| Crystal | Symmetry | Functional | Formation energy per atom [eV per atom] | lab value |
|---|---|---|---|---|
| Na4(CO3)F2 | C2 | DFT (r2SCAN) | -2.26 | - |
| RbPrSe2 | R-3m | DFT (PBE) | -1.73 | - |
| ThVO4F | Pnma | DFT (r2SCAN) | -3.44 | - |
| NaMn2CrO6 | C2/c | r2SCAN+U | -2.06 | - |
| cobalt manganese sulfide CoMnS₂ | #156 | DFT (r2SCAN) | -0.78 | - |
| ordered Na₀.₅Li₀.₅Cl | #141 | r2SCAN0 | -2.10 | - |
| cesium lithium zinc sulfide CsLiZnS₂ | #119 | r2SCAN+rVV10 | -1.36 | - |
| corundum-type V2O3 | R-3c | DFT (PBE) | -2.27 | formation enthalpy -1218.8 kJ/mol (hexagonal, 298 K) |
| Ta-Rh-Sn compound Ta₆RhSn | #200 | DFT (PBE) | -0.12 | - |
| Mn₂O₃F | #38 | r2SCAN+rVV10 | -2.26 | - |
| manganese palladium oxide Mn₃PdO₈ | #166 | r2SCAN+U+rVV10 | -1.44 | - |
| cesium silver chloride Cs₂AgCl₄ | #123 | hybrid DFT (HSE06) | -1.43 | - |